Within PBEsol, the band of the Si-O stretch of O bonded to Hf and Si (mixed with the Si-O stretch of OH bonded to Si; the lower in wavenumber of 2 such; one mode per cell) at the reacting site before the step (O)2Hf(NEtMe)2* + H2O → (O)2Hf(NEtMe)(OH)* + HNEtMe (earlier: Hf(NEtMe)4 binds at O-H and loses NEtMe as HNEtMe, then the grafted group loses NEtMe as HNEtMe to another O-H) on amorphous SiO2 with 4.1 OH per nm² (1.5 nm² cell) (remark: one small patch, and a learned potential made the glass) is found to have an average length of the bonds undergoing the stretching vibration of 1.609 Å.